First-principles data

According to MACE-MPA-0 (machine-learned potential), Zn4CdAu2Co (R-3m, rhombohedral) has a lowest zone-center optical phonon frequency (negative if imaginary) of 39.93 cm⁻¹.
According to AM05, CdAu3 (Pm-3m, cubic) (at 12 GPa) has a lowest zone-center optical phonon frequency (negative if imaginary) of 95.22 cm⁻¹.
According to Stillinger-Weber (force field), ZnCdSeTe (P3m1, trigonal) (+1% biaxial strain in the (0001) plane) has a lowest zone-center optical phonon frequency (negative if imaginary) of 68.88 cm⁻¹.
According to DFT-r2SCAN, Mo2W (P-3m1, trigonal) has a lowest zone-center optical phonon frequency (negative if imaginary) of 181.1 cm⁻¹.
According to PBEsol+D3, MgZnCl4 (P2/m) has a lowest zone-center optical phonon frequency (negative if imaginary) of 93.39 cm⁻¹.
At the SevenNet-l3i5 (machine-learned potential) level, GaSrLiP2 (I-4m2, tetragonal) (+2% uniaxial strain along [110], other dimensions held) shows a lowest zone-center optical phonon frequency (negative if imaginary) of 28.36 cm⁻¹.
At the PET-OMat-S (machine-learned potential) level, CdGeSTe (R3m, rhombohedral) shows a lowest zone-center optical phonon frequency (negative if imaginary) of 47.61 cm⁻¹.
At the DFT-PBE level, VTiC2 (P4/mmm, tetragonal) shows a lowest zone-center optical phonon frequency (negative if imaginary) of 279.1 cm⁻¹.